First-principles data

## monoclinic HfO2, Sr_Hf-Li_i associate, N↑ − N↓ equivalent to 0 μB at q = +1 and 1 μB at q = 0
HISS results
remark: one charge is never the lowest (negative U); the host also self-traps holes; such values missed their lab check
vertical photoionization energy (hole release from charge +1): 6.47 eV

## β-Ga2O3, As_Ga, Ga site with 4 O ligands, mean bond length 1.84 Å, net spin moment 0 μB when the charge is +2 and 1 μB when it is +1
r2SCAN results
remark: one charge is never the lowest (negative U); such energies were too low in their lab check
vertical photoionization energy (electron release from charge +1): 2.38 eV

## monoclinic ZrO2 [P21/c], As_O, O site with Zr coordination number 4 and average bond distance 2.21 Å, supercell moment 0 μB for charge +3, 1 μB for charge +2, metastable atomic arrangement for charge +2
HISS results
remark: it has rearranged away from the named sites; one charge is never the lowest (negative U); such values missed their lab check
vertical photoionization energy (electron release from charge +2): 2.04 eV

## GaN, F_N-Sc_Ga associate, N↑ − N↓ equivalent to 0 μB at q = +2 and 1 μB at q = +1
HSE06 results
remark: one charge is never the lowest (negative U); such energies were too low in their lab check
vertical photoionization energy (electron release from charge +1): 1.96 eV
vertical emission energy if radiative (hole capture at charge +1): 1.25 eV